First-principles data

Calculations on ZnCr2F12 (P-1) with r2SCAN+U+rVV10 shifted to the HSE06 gap yield a direct optical absorption onset E_onset at 1 μm⁻¹ of 2.83 eV, a calculated E_onset − Eg of 0.08 eV, a direct optical absorption onset E_onset at 10 μm⁻¹ of 3.05 eV, a direct optical absorption coefficient α at λ = 589 nm of 0.00 per μm and an ideal solar conversion efficiency of a 0.5 micron thick PV cell without phonon-assisted absorption of 5.0 %.
Calculations on Rb2Ge2S5 (C2/c) with r2SCAN+rVV10 shifted to the HSE06 gap yield a direct optical absorption onset E_onset at 1 μm⁻¹ of 3.74 eV, a calculated E_onset − Eg of 0.16 eV, a direct optical absorption onset E_onset at 10 μm⁻¹ of 3.98 eV, a direct optical absorption coefficient α at λ = 589 nm of 0.00 per μm and an ideal solar conversion efficiency of a 0.5 micron thick PV cell without phonon-assisted absorption of 0.4 %.